Computed values

## Si(100)(2×1) with 0.5 ML OH and 0.5 ML H paired on each dimer, with OH confined to one side of the row, C atom (bonded to 3 H and N; one of 8 alike) of intact adsorbed Zr(NMe2)4, θ = 0.85 nm⁻²
PBEsol ΔSCF on r2SCAN+rVV10 geometries results
remark: not checked against measurements; the surface is metastable, as it has a lower form; at best metastable, as a reacted form is lower
ΔEB(C 1s) referenced to the mean of 8 C atoms bonded to 3 H and N in gas-phase TDMAZ: -1.35 eV

## adsorbate-free Cu (111) facet, C atom (bonded to 3 H and C) of intact adsorbed (1,3-cyclohexadiene)(methylcyclopentadienyl)iridium, θ = 0.67 nm⁻²
RPBE ΔSCF on r2SCAN+rVV10 geometries results
remark: not checked against measurements; partly dissociated, with a bond stretched by over 18%
core-level C 1s binding-energy shift (relative to C bonded to 3 H and C in gaseous Ir(MeCp)(chd), after adding the adsorbate-free surface's work function): -1.16 eV

## SiO2 on 4H-SiC(11-20), C atom (bonded to 4 Si at 1.85 to 2.15 Å; 3.0 Å from the defect's centre; 3.8 Å into the 4H-SiC from the interface) at a C vacancy (charge -2; 6.9 Å into the 4H-SiC from the interface) in a stack
HSE06 ΔSCF results
remark: atoms' shifts narrowly missed their lab check; one small model of the interface
C 1s chemical shift relative to the same atom in the absence of the defect: -1.49 eV

## Ru(0001)-(2×2) with 0.25 ML of O in hcp sites, C atom (in C2H5Zn; bonded to 3 H and C) of reacted ZnEt2 (split into C2H5Zn (on Ru) and C2H5 (on Ru)), θ = 0.57 nm⁻²
RPBE ΔSCF on r2SCAN+rVV10 geometries results
remark: not checked against measurements; other products may be lower
C 1s CLS (reference: C bonded to 3 H and C in gas-phase Et2Zn, work function φ of the adsorbate-free surface added): -1.20 eV

## Si0.5Ge0.5(100)(2×1) surface with one hydrogen atom bonded to each end of every dimer, C atom (in C7H7O; bonded to H and 2 C; one of 5 alike) of reacted benzaldehyde (turned into C7H7O (with H from the slab, on Si)), θ = 0.82 nm⁻²
HSE06 ΔSCF on r2SCAN+rVV10 geometries results
remark: not checked against measurements; one random arrangement of the alloy; other products may be lower
core-level C 1s binding-energy shift (relative to C bonded to H and 2 C in gaseous benzaldehyde, a mean over 5 such atoms): -1.53 eV

## fluorinated wurtzite ZnO(10-10) (F coverage 11.9 nm⁻²), C atom (in C2H6Ga; bonded to 3 H and Ga; one of 2 alike) of reacted GaMe3 (split into C2H6Ga (on F and O) and CH3 (on Zn)), θ = 0.75 nm⁻²
r2SCAN ΔSCF on r2SCAN+rVV10 geometries results
remark: not checked against measurements; the surface is metastable, as it has a lower form; other products may be lower
chemical shift ΔEb of the C 1s core level relative to C with 3 H and one Ga as bonded neighbours in an isolated Ga(CH3)3 molecule: 0.22 eV
initial-state contribution to the C 1s core-level shift relative to C bonded to 3 H and Ga in gaseous GaMe3: 1.26 eV
final-state (screening) contribution to the C 1s core-level shift relative to C bonded to 3 H and Ga in gaseous GaMe3: -1.04 eV

## bare Pt(111), C atom (in C2H5; bonded to 2 H and C, and to Pt of the surface; one of 2 alike) of reacted AlEt3 (split into C2H5Al (on Pt) and 2 × C2H5 (on Pt)), coverage 0.94 per nm²
r2SCAN ΔSCF on r2SCAN+rVV10 geometries results
remark: not checked against measurements; other products may be lower
core-level C 1s binding-energy shift (relative to C bonded to 2 H, C and Al in gaseous AlEt3, after adding the adsorbate-free surface's work function): -0.33 eV
initial-state part of the C 1s shift (relative to C bonded to 2 H, C and Al in gaseous AlEt3, after adding the adsorbate-free surface's work function): 2.52 eV
final-state (screening) part of the C 1s shift (relative to C bonded to 2 H, C and Al in gaseous AlEt3, after adding the adsorbate-free surface's work function): -2.85 eV

## low-cristobalite SiO2(101) with surface chlorine at an areal density of 4.9 nm⁻², C atom (in CH3; bonded to 3 H, and to Si of the surface) of reacted AlMe2Cl (split into CH3AlCl2 (with Cl from the slab, on Cl) and CH3 (on Si)), θ = 0.61 nm⁻²
HSE06 ΔSCF on r2SCAN+rVV10 geometries results
remark: not checked against measurements; other products may be lower
C 1s XPS chemical shift vs. gas-phase Al(CH3)2Cl (its C bonded to 3 H and Al): -0.22 eV

## clean anatase TiO2(101), C atom (bonded to O and 2 C; one of 2 alike) of intact adsorbed acetylacetone (enol), θ = 0.86 nm⁻²
HSE06 ΔSCF on r2SCAN+rVV10 geometries results
remark: not checked against measurements; less sure, as electrons probably drifted into a level that the hole pulls down
core-electron binding-energy shift of C 1s relative to C bonded to O and 2 C in Hacac vapour, C–O 1.25 Å, C–C 1.43 to 1.50 Å: 0.44 eV

## adsorbate-free Ta (110) facet, C atom (in C2H4; bonded to 3 H and C) of reacted GaEt3 (split into C2H5Ga (on Ta), C2H5 (on Ta), C2H4 (on Ta) and H (on Ta)), θ = 0.81 nm⁻²
PBEsol ΔSCF on r2SCAN+rVV10 geometries results
remark: not checked against measurements; other products may be lower
C 1s CLS (reference: C bonded to 3 H and C in gas-phase Et3Ga, work function φ of the adsorbate-free surface added): -0.44 eV

## a-InGaZnO4 (6.9 OH/nm²), C atom (in C6H16N2Zr; bonded to 3 H and C; one of 2 alike) of the adsorbed product of the step O-H* + O-Zr(NEtMe)3* → (O)2Zr(NEtMe)2* + HNEtMe (earlier: Zr(NEtMe)4 binds at O-H and loses NEtMe as HNEtMe), θ = 0.86 nm⁻²
r2SCAN ΔSCF on r2SCAN+rVV10 geometries results
remark: not checked against measurements; one small patch, and a learned potential made the glass; the surface is metastable, as it has a lower form; the product may have lower forms
shift in C 1s core-electron binding energy from that of C bonded to 3 H and C in gas-phase Zr(NEtMe)4: -0.93 eV
initial-state part of the C 1s shift (relative to C bonded to 3 H and C in gaseous Zr(NEtMe)4): 0.01 eV
final-state (screening) part of the C 1s shift (relative to C bonded to 3 H and C in gaseous Zr(NEtMe)4): -0.94 eV

## HfO2(-111) (monoclinic, hydroxylated, 2.3 terminal OH nm⁻² + 2.3 bridging OH nm⁻²), C atom (bonded to 2 H, N and C; one of 2 alike) of intact adsorbed SiH3(NEt2), θ = 0.76 nm⁻²
HSE06 ΔSCF on r2SCAN+rVV10 geometries results
remark: not checked against measurements
core-level C 1s binding-energy shift (relative to C bonded to 2 H, N and C in gaseous SiH3(NEt2)): -1.56 eV